delta-Ni2Al3 in P-3m1 / MACE-MPA-0 (machine-learned potential) / energy of formation: -0.61 eV per atom [expt.: formation enthalpy = -282.6 kJ/mol (δ)]